First-principles data

GGA-PBEsol gives VCrB2 (C2/m) (2 + 2 superlattice) a D(E) averaged from about 0.4 eV below to about 0.4 eV above E$_F$ of 0.560 states/eV per atom.